Computed values

Compound  Space group  Method  Surface energy [J/m2]
Hf2SiV3 (0001)  P63/mmc  DFT-r2SCAN  2.29